Simulation summary

Ga2AlP3 in #21 was studied in DD-r2SCANH, where its calculated band gap equals 2.4 eV.
Within r2SCAN, the NbMnCoGa (110) surface in #216 (4.2 Å thick) is found to have a net magnetic moment μ of 1.0 μB/atom.
Ag5In2Sn in #47 was studied in r2SCAN+SOC (remark: doubtful: the k-mesh, or the interpolation on it, may be too coarse), where its N(E) within ~0.4 eV of EF equals 0.318 states/eV per atom.
A neutral interstitial Ar atom in Ba2Au5Ge3 in #115 (30 atoms per supercell, pure elements as reference) was studied in HSE06 (remark: doubtful: it includes the strain energy of another functional's geometry), where its formation enthalpy equals 3.9 eV.
Pt3S3Te2Se in #8 was studied in r2SCAN+D3(BJ), where its average distance from Se to its 3 nearest neighbors equals 2.579 angstrom and its average distance from Te to its 3 nearest neighbors equals 2.629 angstrom.
Within PBEsol+U+D3(BJ), stannite-type Cu2HgGeS4 is found to have a calculated widest band gap in the vicinity of the Fermi level of 0.453 eV and a calculated HOMO-LUMO gap of 0.453 eV. Experimentally, Cu2HgGeS4 (high-temperature orthorhombic, Pmn21) has a band gap of 1.6 eV.
The (001) face of CaSe2O5 (calcium diselenite) in #15 (13.4 Å thick) was studied in BEEF-vdW, where its calculated band gap equals 3.7 eV.
Within PBEsol, a neutral Y vacancy in YRuZn4 in #216 (24 atoms per supercell, pure elements as reference) is found to have a formation enthalpy of 4.5 eV.
UPdIn in #189 was studied in HSE12, where its net magnetic moment μ equals 0.8 μB/atom. Measurements on UPdIn (P-62m) find a saturation moment per atom of 0.05 μB (Fe2P type, polycrystal, 4.2 K, spontaneous moment).
Within LDA, Nb5Ge in #65 is found to have a calculated band gap of 0.0 eV.
Within PBEsol, YIr3 in #12 (remark: without LO-TO splitting) is found to have an ω_max(Γ) of 240 1/cm.
Within SOGGA, the ordered In0.4Ga0.6As0.2Sb0.8 (11-20) surface in #160 (6.6 Å thick) is found to have an ionization potential of 4.7 eV.
Within r2SCAN+rVV10, the (010) surface of MgMnBi2S4Br2 in C2/m (7.8 Å film) (remark: not the ground state) is found to have a calculated band gap of 1.8 eV.
Within HSE06, Cl substituting for Se (site 1 of 5) in Zn6Se5Te in #156 (dopant: Cl, 5%) is found to have a calculated widest band gap in the vicinity of the Fermi level of 1.224 eV and a calculated HOMO-LUMO gap of 0.000 eV.
Within r2SCAN+D3(BJ), a neutral Te vacancy (site 1 of 3) in ordered Ga0.5Al0.5Te0.375Se0.625 in #156 (48 atoms per supercell, pure elements as reference) is found to have a formation enthalpy of 2.2 eV.
Si2GeO6 in #8 was studied in r2SCAN, where its ρ equals 4.781 g cm⁻³, its average nearest-neighbor distance equals 1.799 angstrom, its lattice parameter a equals 13.20 angstrom, its lattice parameter b equals 2.739 angstrom, its lattice parameter c equals 4.322 angstrom and its angle between the a and c axes of the conventional cell equals 92.66 °.
Te substituting for S in BaMgS2O8 in #148 (substitution level 1/8) was studied in r2SCAN, where its substitution energy E_sub equals 4.0 eV.
Within vdW-DF2, Cu substituting for Rh in HfRhNi4 in F-43m (1 in 4) is found to have a N(E) within ~0.4 eV of EF of 1.332 states/eV per atom.
Within GAM, Lu substituting for In in chalcopyrite CuInS2 in I-42d (1 in 8) (remark: doubtful: it includes the strain energy of another functional's geometry) is found to have a substitution energy E_sub of -2.1 eV.
Within HSE06, the (100) surface of CuCd2InS4 in I-42m (8.5 Å film) is found to have an EA of 3.7 eV.
Within BEEF-vdW, a neutral Ga vacancy in MnRuFeGa in #160 (calculated in a cell of 32 atoms) is found to have a N(E) within ~0.4 eV of EF of 0.895 states/eV per atom, a near-EF spin polarization of -13.14 %, a net spin magnetic moment per cell of 1.989 μB and a highest spin magnetic moment among all atomic sites of 2.538 μB.
Ni substituting for V in Zr2TiVN4 in R3m (1 in 4) was studied in PBEsol (remark: doubtful: the cells may differ in a second way, such as a distortion that only some of them made, so their differences needn't come from the stated change), where its N(E) within ~0.4 eV of EF equals 0.435 states/eV per atom.
Within PBEsol, Ga2Al2NP3 in Cm is found to have a compression modulus of 101 GPa.
Within r2SCAN, Ag3Au3Cu in #44 is found to have a volume per atom of 17 Å3/atom.
The (001) surface of ScPdSi in Pnma (7.5 Å film) was studied in HSE06 (remark: doubtful: it includes the strain energy of another functional's geometry), where its surface energy per unit area equals 2.0 J m⁻².
the Ba2SrMg (110) surface in #99 (6.0 Å thick) was studied in r2SCAN, where its N(E) within ~0.2 eV of EF equals 1.282 states/eV per atom.
Within r2SCAN+SOC, Ir4Ag3 in Fmmm is found to have a N(E) within ~0.4 eV of EF of 0.696 states/eV per atom.
Within PBEsol, La3PdGa3Ge2 in #189 is found to have a N(E) within ~0.2 eV of EF of 0.414 states/eV per atom.
Within r2SCAN, Ni substituting for Cu in CuSbF6 (copper(I) hexafluoroantimonate) in #163 (substitution level 1/6) is found to have a lattice parameter a of 5.131 angstrom, a lattice parameter c of 9.688 angstrom, a mean distance between the dopant and its 6 nearest neighbours of 2.026 angstrom and a per-atom volume change ΔV/V0 of -1.670 %.
Within r2SCAN, Pd substituting for Ir in Hf2IrAl3 in #194 (substitution level 1/6) is found to have a lattice parameter a of 5.231 angstrom, a lattice parameter c of 8.397 angstrom, a mean distance between the dopant and its 6 nearest neighbours of 2.600 angstrom and a per-atom volume change ΔV/V0 of 0.271 %.
Within PET-MAD-S 1.6 (machine-learned potential), Ag2Ga2TeSe3 in Fmm2 is found to have a speed of sound (shear waves, polycrystal) of 1.713 km s⁻¹ and a θD from the mean sound velocity of 193.2 K.
Within HSE06, Mg4BiSbP2O12 in Amm2 is found to have an average distance from Sb to its 4 nearest neighbors of 2.090 angstrom.